Simulation summary

UCu2Si2 [No. 129], neutral antisite Cu on the U sublattice (Cu_U), 30-atom cell, from the pure elements by HSE06 (remark: doubtful: it includes the strain energy of another functional's geometry) => energy of formation 4.13 eV
In2Ga5Sb7 [No. 1], neutral vacancy on the Ga sublattice (V_Ga) (site 5 of 5), 28-atom cell, from the pure elements by r2SCAN (remark: doubtful) => energy of formation 2.43 eV
SnGe12Si3 [No. 6], neutral antisite Ge on the Si sublattice (Ge_Si) (site 3 of 3), 32-atom cell, from the pure elements by BEEF-vdW (remark: doubtful: it includes the strain energy of another functional's geometry) => energy of formation 0.01 eV
ScBiSe [No. 129], neutral antisite Bi on the Se sublattice (Bi_Se), 24-atom cell, from the pure elements by LDA (remark: doubtful: it includes the strain energy of another functional's geometry) => energy of formation 1.71 eV
Sc4Ga2CN [P-3m1], neutral Sc vacancy (next to 3 C), 32-atom cell, from the pure elements by SG4 (remark: doubtful: it includes the strain energy of another functional's geometry) => energy of formation 5.58 eV
Pd15CuIn4 [No. 123], neutral vacancy on the Pd sublattice (V_Pd) (site 6 of 6), 40-atom cell, from the pure elements by PET-OMat-S (machine-learned potential) => energy of formation 1.01 eV
VMoC [No. 156], neutral vacancy on the Mo sublattice (v_Mo), 27-atom cell, from the pure elements by rMS-RPBEl (remark: doubtful: it includes the strain energy of another functional's geometry) => energy of formation 3.60 eV
Fe2Co3Pt [No. 123], neutral vacancy on the Pt sublattice (V_Pt), 24-atom cell, from the pure elements by PBEsol => energy of formation 1.94 eV
Rb2OsF6 [P-3m1], neutral Cu interstitial, 27-atom cell, from the pure elements by MS-B86bl (remark: doubtful: it includes the strain energy of another functional's geometry) => energy of formation 2.59 eV
Li4CdP2 [No. 166], neutral vacancy on the Li sublattice (V_Li) (6-fold site), 28-atom cell, from the pure elements by WC (remark: doubtful: it includes the strain energy of another functional's geometry) => energy of formation 2.03 eV
Ti2Rh2Ni2GaAl [P-4m2], neutral Al-on-Ga antisite, 32-atom cell, from the pure elements by TM (remark: doubtful: it includes the strain energy of another functional's geometry) => energy of formation -0.24 eV
Ta2Rh3 [Fdd2], neutral Rh vacancy (site 1 of 2), 30-atom cell, Rh-rich by SOGGA (remark: doubtful: it includes the strain energy of another functional's geometry) => energy of formation 2.69 eV
L10 PdCd, neutral vacancy on the Cd sublattice (V_Cd), 32-atom cell, Pd-rich by TPSS (remark: doubtful: it includes the strain energy of another functional's geometry) => energy of formation 1.32 eV
Nb8Al [No. 69], neutral vacancy on the Al sublattice (V_Al), 36-atom cell, Al-rich by r2SCAN => energy of formation 3.67 eV
Ti2NbZn [P4/mmm], neutral Nb vacancy, 32-atom cell, from the pure elements by LDA (remark: doubtful: it includes the strain energy of another functional's geometry) => energy of formation 2.50 eV
Co2GaGe [No. 225], neutral vacancy on the Ga sublattice (V_Ga), 32-atom cell, from the pure elements by PET-OMat-S (machine-learned potential) => energy of formation 0.71 eV
ZnGa2GeO6 [No. 164], neutral vacancy on the O sublattice (V_O) (next to 3 Ga), 40-atom cell, from the pure elements by r2SCAN => energy of formation 4.49 eV
HfNbRh6 [P4/mmm], neutral Hf-on-Rh antisite (site 1 of 2), 32-atom cell, from the pure elements by PET-OMat-S (machine-learned potential) => energy of formation 0.15 eV
SrLa2Ag2Al7 [No. 12], neutral vacancy on the Ag sublattice (V_Ag), 36-atom cell, from the pure elements by vdW-DF2 (remark: doubtful: it includes the strain energy of another functional's geometry) => energy of formation 0.40 eV
VPt2S4Te2 [P-1], neutral Te-on-V antisite, 36-atom cell, from the pure elements by HSE06+D3(BJ) (remark: doubtful: it includes the strain energy of another functional's geometry) => energy of formation 2.07 eV
ScPtPd2 [No. 123], neutral antisite Pt on the Pd sublattice (Pt_Pd), 32-atom cell, from the pure elements by PBEsol => energy of formation -0.26 eV
MgHg2Zn3Te6 [P3m1], neutral Te vacancy (site 5 of 6), 48-atom cell, from the pure elements by PBEsol => energy of formation 1.81 eV
CuInW2O8 [No. 3], neutral W self-interstitial (W_i), 24-atom cell, from the pure elements by r2SCAN => energy of formation 3.93 eV
Ti6Cr2C3N5 [No. 1], neutral vacancy on the C sublattice (V_C) (site 1 of 3), 32-atom cell, from the pure elements by MACE-MPA-0 (machine-learned potential) => energy of formation 1.15 eV